formula  symmetry  measured  functional  remark  result
defect chalcopyrite HgGa2S4  I-4  -  r²SCAN  -  optical dielectric constant 6.13
Li4TiCuP3  Imm2  -  r2SCAN+rVV10  -  density ρ 2.73 g/cm3; energy relative to the most stable decomposition products 39 meV/atom; cohesive energy E_c 3.69 eV atom⁻¹
Na2AuAs  Cmcm  -  r²SCAN  -  ΔE_f -0.58 eV atom⁻¹
Mg2NbN3  Cm  -  r²SCAN  -  magnetization M 0.00 μ_B/atom
Heusler Fe2MnSi  -  saturation moment per atom 0.583 μB (L2_1)  r²SCAN  -  magnetization M 0.00 μ_B/atom
Zr3Ti3MoSb2  P-62m  -  r²SCAN  the magnetic order is undecided  magnetization M 0.00 μ_B/atom
Sr2CoO3  C2/m  -  r²SCAN  -  ΔE_f -2.39 eV atom⁻¹
ordered Sr1.25Ca0.75Si  Pm  -  r²SCAN  -  average volume per atom 31.0 Å³ per atom
CsCu3O2  P-3m1  -  r²SCAN  -  electronic part of the relative permittivity at the r²SCAN level 4.67
CaMg4In5  P4/m  -  r²SCAN  -  density ρ 4.99 g/cm3; energy relative to the most stable decomposition products 42 meV/atom; cohesive energy E_c 2.32 eV atom⁻¹; total DOS at the Fermi energy 0.37 per eV per atom
In3VSe4  I-43m  -  GGA-PBE  -  ΔE_f -0.47 eV atom⁻¹
Zr4C2NH  R-3m  -  r2SCAN+rVV10  -  magnetization M 0.07 μ_B/atom